{"formula": "fully passivated Si(100)-2×1 with one NH₂ on each dimer atom along one side of the row and one H on each along the other", "case": "band of the bend of SiH bonded to three Si (6 modes per cell) at the reacting site before the step N-H* + HfCl4 → N-HfCl3* + HCl, 1.2 nm² per periodic cell", "xc": "rev-vdW-DF2", "intensity-weighted band centre (harmonic) [cm-1]": 589}
{"formula": "amorphous SiO₂ slab bearing 4.1 OH per square nanometer of surface", "case": "loss peak (mostly the O-H stretch of hydrogen-bonded OH bonded to Si) in the infrared difference spectrum (after less before, reacting groups only, field normal to the surface, 20 cm-1 line width) of the step O-H* + O-HfCl3* → (O)2HfCl2* + HCl (earlier: HfCl4 binds at O-H and loses Cl as HCl), 1.5 nm² per periodic cell", "xc": "r²SCAN+rVV10", "remark": "such values missed their lab check in r2SCAN+rVV10; one small patch, and a learned potential made the glass; the product may have lower forms", "ω_harm [cm-1]": 3529}